{"compound": "a 2-atom Fe cluster on TiN(111), with a full layer of O in the places of the next N", "system": "lowest flat-lying form", "method": "r2SCAN+rVV10", "remark": "an idealized termination", "shortest Fe-Fe distance within the cluster [Å]": 2.27, "shortest distance to a surface O atom [Å]": 1.90, "net Bader charge on the cluster [e]": 1.42, "net Hirshfeld spin moment on the cluster [μB]": 7.5, "adhesion energy against the free cluster frozen in this shape (positive if bound) [eV]": 3.64}
{"compound": "Fe_4 cluster on monolayer MoTe2", "system": "lowest in energy among the heaped or upright isomers", "method": "r2SCAN+rVV10", "shortest Fe-Fe distance within the cluster [Å]": 2.27, "shortest distance to a surface Te atom [Å]": 2.53, "net Bader charge on the cluster [e]": 0.59, "net Hirshfeld spin moment on the cluster [μB]": 11.7, "adhesion energy against the free cluster frozen in this shape (positive if bound) [eV]": 2.43}